YGa4Al (space group Pmma), neutral antisite aluminum on the gallium sublattice (AlGa) (next to 1 Al, 8 Ga and 3 Y), 48 atoms/cell by LDA -> density of states N(E) averaged over approximately EF ± 0.4 eV 0.365 states/eV per atom